Simulation summary

DFT-r2SCAN gives a vanadium dopant on a Hf site in BaHfS3 [Cmmm, #65] (substituted fraction x = 1/6) a computed largest spacing between adjacent energy levels near the Fermi level of 0.369 eV and a computed energy gap between occupied and unoccupied states of 0.369 eV.